Simulation summary

monoclinic WRb2F4Cl2 (C2/m), Se_Cl, on 1 of 8 sublattice sites | r2SCAN | density of electronic states g(E) within roughly 0.4 eV on either side of the Fermi level 0.672 states/eV per atom
rock-salt lanthanum antimonide, V_Sb⁰, supercell of 32 atoms | HSE06 | density of electronic states g(E) within roughly 0.4 eV on either side of the Fermi level 0.257 states/eV per atom